Computed values

DFT (LDA) gives C$_{6}$H$_{22}$F$_{4}$N$_{2}$Sn [No. 2] an electron effective mass m* of 0.82 m0.
vdW-DF3-opt2 gives Rb$_{2}$KCu$_{3}$Bi$_{2}$ [No. 166] (remark: doubtful) an electron effective mass m* of 0.42 m0.
MS1 predicts that CsICl$_{6}$ [No. 148] (remark: doubtful) has an electron effective mass m* of 1.51 m0.
DFT (LDA) gives Mg2CdBr6 [C2/m] an electron effective mass m* of 0.49 m0.
DFT (r2SCAN) gives Mg3P2O8 [Cmce] (on the lattice of Mg3V2O8) an electron effective mass m* of 0.42 m0.
DFT-PBEsol gives Bi$_{2}$WO$_{6}$ [No. 12] (remark: doubtful) an electron effective mass m* of 2.22 m0.
DFT-PBEsol predicts that K$_{2}$CdTiO$_{4}$ [No. 82] (under +2.25% shear between [001] and [110]) has an electron effective mass m* of 0.67 m0.
hybrid DFT (HSE06) predicts that CdBH$_{5}$ [No. 15] (-0.5% equibiaxial strain in (001)) has an electron effective mass m* of 0.60 m0.